CaLaPt2Ni6B2 [P6/mmm] by PET-OMat-S (machine-learned potential) -> volume 13.7 Å³/atom